Computed values

When Fe$_{2}$Ti$_{3}$O$_{8}$ in C2/m, monoclinic is calculated with r2SCAN, the calculated bandgap energy is 0.00 eV. We ran r2SCAN+D4 on a neutral missing K atom in RbKAuSb in P2$_{1}$/m, monoclinic (supercell size: 32 atoms, reference: pure elements) and found that its formation enthalpy is 1.70 eV. When a neutral Zn vacancy in Zn2In3 in P63/mmc (30-atom cell) is calculated with HISS, the average DOS within approximately ±0.4 eV of the Fermi level is 0.334 states/eV per atom. We ran r2SCAN+SOC on AgCrTe$_{2}$ (10$\bar{1}$0) in R$\bar{3}$m, rhombohedral (3.4 Å thick) and found that its magnetization M is 0.80 Bohr magnetons per atom. When a film with its surfaces parallel to the (100) planes of ScNi$_{2}$B$_{2}$C (film thickness ~8 Å, plane indexed on the ordered lattice, Cu replacing the outermost Ni atoms) is calculated with PBEsol, the calculated bandgap energy is 0.00 eV. When the (010) surface of Mg2Nb2O7 in C2/m (4.4 Å film) is calculated with HSE06, the mean nearest-neighbour (NN) spacing is 1.875 Å, the film thickness (nucleus to nucleus) is 2.982 Å and the smallest interatomic separation is 1.811 Å. When a neutral missing Mo atom (next to 8 Mo) in TaMo$_{2}$ in P4/mmm, tetragonal (24-atom supercell, Ta-rich conditions) is calculated with HSE06 (remark: doubtful: it includes the strain energy of another functional's geometry), the formation enthalpy is 4.81 eV. When Co$_{3}$Pd (10$\bar{1}$0) in P6$_{3}$/mmc, hexagonal (8.9 Å thick) is calculated with r2SCAN, the calculated bandgap energy is 0.00 eV. We ran HSE03 on Mn$_{2}$GaGe in I4mm, tetragonal and found that its average DOS within approximately ±0.2 eV of the Fermi level is 0.431 states/eV per atom, its degree of spin polarisation around E$_{F}$ is -41.30 % and its largest atomic spin magnetic moment is 3.879 μB. When Sr-site Hf in tetragonal perovskite SrRuO$_{3}$ in I4/mcm, tetragonal (1/8 substitution) is calculated with HSE06 (remark: doubtful: it includes the strain energy of another functional's geometry), the substitution energy E$_{sub}$ is -1.15 eV. When Ru substituting for W in 2H-WSe2 in P63/mmc (1 in 8) is calculated with LDA (remark: doubtful: the moment doesn't fit the electron count, so bands are partly filled on this k-mesh), the cell spin magnetic moment is 0.922 μB and the largest atomic spin magnetic moment is 0.409 μB. We ran sX-LDA on the (11-20) surface of PbCd2STe2 in P3m1 (9.3 Å film) and found that its E$_{vac}$ − E$_{CBM}$ is 3.44 eV. When neutral F in an interstitial position in ordered Sn$_{0.4375}$Si$_{0.0625}$Ge$_{0.5}$ in P1, triclinic (supercell size: 32 atoms, reference: pure elements) is calculated with HSE06 (remark: doubtful: it includes the strain energy of another functional's geometry), the formation enthalpy is -2.44 eV. When B-site Ga in Ca$_{2}$IrB in R3m, rhombohedral (1/13 substitution) is calculated with BEEF-vdW (remark: doubtful: it includes the strain energy of another functional's geometry), the substitution energy E$_{sub}$ is -0.61 eV. When ZrCoSi (001) in Pnma, orthorhombic (10.6 Å thick) is calculated with PBEsol, the vacuum work function is 3.54 eV. We ran r2SCAN on ordered Cs$_{0.4}$Li$_{0.6}$I (010) in C2/m, monoclinic (4.7 Å thick) and found that its E$_{vac}$ − E$_{CBM}$ is 1.54 eV.